{"formula": "the reaction Ni(CH2CHCH)* → Ni* + CH2CHCH* on Ni-terminated δ-Ni2Si(100) (axes b < a < c) precovered with 8.6 SiCl per nm²", "case": "1.05 nm² cell", "xc": "harmonic transition-state theory on RPBE//rev-vdW-DF2", "remark": "the layer rearranges into a higher form than its reference, and a lower one may exist; the layer has a lower arrangement that the search missed; the barrier may be far too high, as the path may not begin at the reactant's lowest pose; the saddle has no imaginary mode on a rigid slab", "log10 of the forward rate constant in s⁻¹ (200 °C)": -13.2, "log10 of the forward rate constant in s⁻¹ (300 °C)": -8.7, "log10 of the forward rate constant in s⁻¹ (400 °C)": -5.5}